The (112̄0) face of InHg (No. 166) (11.1 Å thick layer) was studied in PBE+D3, where its density of states within about 0.2 eV of the Fermi energy equals 0.493 states/eV per atom.